First-principles data

Formula; Space group; System; Method; Remark; Result; observed
NiNbO4; #109; -; r2SCAN meta-GGA; -; bulk modulus B0 194 GPa; -
MgSeO4(100) surface; #82; 5.4 Å thick layer; DFT (PBEsol); -; electron affinity χ 4.4 eV; -
Y6FeIn2; P-62m; Al substituting for In, 1 in 6; DFT (PBEsol); doubtful: this method may have relaxed the cell to another structure than the given one; "density of states within about 0.4 eV of the Fermi energy 1.193 states/eV per atom; total spin moment per cell 0.000 μ_B; largest local magnetic moment (spin contribution) 0.000 μ_B"; -
Ca3PtGa3Sn2; #157; neutral Sn vacancy (V_Sn), 27-atom supercell; MS0; -; density of states within about 0.4 eV of the Fermi energy 0.344 states/eV per atom; -
Cd2OS; I-42d; (110) surface, 7.7 Å film; MS2; -; electron affinity χ 4.6 eV; -
Ba2Fe2OSe2F2; I4/mmm; (100) surface, 6.2 Å film; HISS; -; theoretical band gap 0.0 eV; -
NiAu2Zn; -; slab model of the (110) surface, ≈8 Å thick, Au → Pd substitution at the outermost Au sites; HSE06 hybrid DFT; doubtful; density of states within about 0.2 eV of the Fermi energy 0.269 states/eV per atom; -
thortveitite-type In2Ge2O7; -; -; evGW0@r2SCAN; -; "theoretical largest gap near EF 4.029 eV; theoretical occupied-unoccupied gap 4.029 eV"; band gap 4.43 eV
Hf3MnIr2(110) surface; #123; 6.9 Å thick layer; HSE06 hybrid DFT; -; magnetic moment per atom 0.5 μB per atom; -
TaRu3Ge2; P4/mmm; -; HSE12; -; theoretical band gap 0.0 eV; -
Pt2PdNi9; #123; neutral Pd vacancy (V_Pd), 48-atom supercell; DFT (PBEsol); -; "density of states within about 0.4 eV of the Fermi energy 1.505 states/eV per atom; DOS spin polarization near EF -55.58 %; total spin moment per cell 28.37 μ_B; largest local magnetic moment (spin contribution) 0.745 μ_B"; -
Ga6P2As3Sb; #25; In substituting for Ga (In_Ga) (site 1 of 4), 1-in-12 replacement; AM05; doubtful: it includes the strain energy of another functional's geometry; energy of substitution 0.4 eV; -
Zr2PtSi2; Immm; neutral Zr-on-Si antisite, 35-atom cell, from the pure elements; HSE06 hybrid DFT; doubtful: it includes the strain energy of another functional's geometry; defect formation energy 3.6 eV; -
Ru2CoPtAl4; Cmmm; neutral Al-on-Ru antisite, 32-atom cell; r2SCAN meta-GGA; -; "density of states within about 0.4 eV of the Fermi energy 0.276 states/eV per atom; DOS spin polarization near EF 9.64 %; total spin moment per cell 2.686 μ_B; largest local magnetic moment (spin contribution) 1.074 μ_B"; -
InGaAs2(010) surface; #26; 21.6 Å thick layer; r2SCAN meta-GGA; -; surface energy γ 0.6 J m⁻²; -
Ru4Co; -; slab model of the (0001) surface, slab thickness ca. 11 Å, Miller indices {111} in the underlying cubic lattice, Cu substitution at the outermost Ru positions; DFT (PBEsol); -; "density of states within about 0.2 eV of the Fermi energy 1.240 states/eV per atom; DOS spin polarization near EF 9.07 %; largest local magnetic moment (spin contribution) 1.279 μ_B"; -